DFT results

WIr₇ [No. 225] by GFN1-xTB (tight binding) => longitudinal sound velocity v_l (polycrystalline) 4.340 km s⁻¹, shear sound speed (polycrystalline) 2.478 km s⁻¹, Debye temperature from elastic constants 330.5 K
L12 AgCu₃ [No. 221] by DFT-r2SCAN => longitudinal sound velocity v_l (polycrystalline) 4.641 km s⁻¹, shear sound speed (polycrystalline) 2.230 km s⁻¹, Debye temperature from elastic constants 318.0 K
Pt₇In [No. 225] by PET-OMat-S (machine-learned potential) => longitudinal sound velocity v_l (polycrystalline) 3.748 km s⁻¹, shear sound speed (polycrystalline) 1.510 km s⁻¹, Debye temperature from elastic constants 201.8 K
InGa₃Al₂N₆ [No. 21] by DFT-PBEsol => longitudinal sound velocity v_l (polycrystalline) 7.528 km s⁻¹, shear sound speed (polycrystalline) 4.190 km s⁻¹, Debye temperature from elastic constants 612.4 K